Computed values

When rhombohedral ordered InTe0.5Se0.5 (R3m) is calculated with PBE+D3(BJ), the bulk modulus B0 is 26 GPa.